TaP2 [C2/m], (100) surface, 7.7 Å film; GGA-PBEsol; surface energy γ: 2.62 J m⁻²